formula	symmetry	system	functional	ionization energy [eV]
diamond cubic Si	Fd-3m	(110) surface, 5.8 Å film, hydrogen-capped	WC	4.84
CaCd2As2	P-3m1	(11-20) surface, 8.9 Å film	HSE06@PBE	4.56